| Compound | Symmetry | Case | Method | Remark | Result | observed |
|---|---|---|---|---|---|---|
| Cs3SbO4 | Imm2 | - | LAK | - | volume per atom 26.5 Å^3/atom | - |
| GeBi2Se2Te2 | R-3m | - | DFT (LDA) | - | softest optical mode frequency at q = 0 (negative if unstable) 30.24 cm⁻¹ | - |
| Hg3S2Se | P63mc | pressure: 2 GPa | SCAN | - | volume per atom 26.0 Å^3/atom | - |
| C23H25NO4 | P-1 | - | r2SCAN+D3(BJ) | - | longest H bond length in the first coordination shell 1.092 Å | - |
| YZn2Sn2 | P4/nmm | - | PET-OMat-S (machine-learned potential) | doubtful: it relaxed to a cell whose proportions differ from the given one's by over 8% | formation energy per atom -0.20 eV per atom | - |
| Au2CoSn | Fm-3m | - | optPBE-vdW | not the ground state; doubtful | net magnetic moment μ 0.44 μB/atom | - |
| ScBi (scandium bismuthide) | Pm-3m | - | DFT (r2SCAN) | - | volume per atom 25.6 Å^3/atom | - |
| γ′-TiCo3 | - | -0.75% [111] uniaxial strain | DFT (PBEsol) | - | mean Fermi velocity ⟨v_F⟩ 2.438 10⁵ m/s | - |
| pyrochlore indium germanate | - | biaxially strained by +1.5% in the (111) plane | DFT (r2SCAN) | - | calculated direct band gap 1.962 eV | unstrained In2Ge2O7 (C2/m): band gap = 4.43 eV |
| Lu3ScHfN4 | Cm | sheared by +4.5% between the [010] and [100] axes | optPBE-vdW | - | calculated band gap E_g 0.00 eV | - |
| CsHgTlCl6 | P312 | - | DFT (PBEsol) | - | bulk modulus 15 GPa | - |
| Zr5Ta | P-62m | - | r2SCAN-L | - | N(E) within ~0.2 eV of E_F 1.322 states/eV per atom | - |